DFT results

At the PBEsol on HSE06 geometries level, a defect pair of substitutional In on the Sn site and substitutional F on the O site in rutile SnO2 (No. 136) (net charge +1, electron spin 1/2, roughly Cs local symmetry) shows a net spin on all the F atoms of 0.00 electrons, a net spin on all the In atoms of 0.00 electrons, a net spin on all the O atoms of 1.03 electrons and a net spin on all the Sn atoms of -0.03 electrons.